Computed values

β-Si3N4(0001) with OH and NH coverages of 6.0 and 6.0 nm⁻², etch step (*N)SiF3 + HF(g) + H2O(g) → *NH + H2O(g) + SiF4(g) (HF breaking the last Si-N back bond, with H2O as the proton's relay; once the site has reacted with 2 HF), 1.50 nm² cell | transition-state theory on RPBE//r2SCAN+rVV10 (remark: r2SCAN+rVV10 missed its lab check on barriers; the adsorbed state has already changed a bond; the reference surface relaxed to a lower form; the surface is metastable, as it has a lower form) | log base 10 of the per-second reaction rate constant of the adsorbed species at 25 °C: -13.2 | log base 10 of the per-second reaction rate constant of the adsorbed species at 250 °C: -2.6 | log base 10 of the per-second reaction rate constant of the adsorbed species at 600 °C: 3.1
IrAl (space group Pm-3m), random distribution of Ti on the Al sublattice, 2.8 per 100 lattice sites, or 6% of the Al sites | PBEsol | minimum interatomic distance r_min for Ti-Ti pairs: 3.07 Å | d_min(Ti–Al): 2.95 Å | d_min(Ti–Ir): 2.59 Å | minimum interatomic distance r_min for Al-Al pairs: 2.97 Å | d_min(Al–Ir): 2.58 Å | minimum interatomic distance r_min for Ir-Ir pairs: 2.97 Å